bare Si(100) slab with p(2×2) dimer buckling, intact adsorbed GaCl3, at a coverage of 0.85/nm² | r²SCAN on r²SCAN+rVV10 geometries (remark: partly dissociated, with a bond stretched by over 18%; at best metastable, as a reacted form is lower) | shift of the vacuum level by the adsorbate (relative to the adsorbate-free surface): 0.23 eV
Cu (Fm-3m), freestanding (111) thin film (t = 0.41 nm), 2-atomic-layer-thick film | RPBE on rescaled r²SCAN geometries | density of states at the Fermi level: 0.337 states/(eV atom)